{"formula": "single Cl-for-O substitution in a low-density model of amorphous InGaZnO4 at 5.24 g/cm³", "case": "at an O site originally bonded to Ga at 1.84 Å, Ga at 1.84 Å, Zn at 2.04 Å", "xc": "HSE06", "remark": "a learned potential made the glass; not checked against measurements; one site in one model", "transition level below conduction band (+1/-1) [eV]": -0.73}
{"formula": "F on O's site in amorphous In-Ga-Zn oxide (In:Ga:Zn = 2:2:1)", "case": "at an O site originally bonded to Zn at 1.98 Å, Zn at 1.99 Å, In at 2.13 Å, In at 2.33 Å", "xc": "HISS", "remark": "a learned potential made the glass; not checked against measurements; one site in one model", "transition level below conduction band (+1/-1) [eV]": -0.10}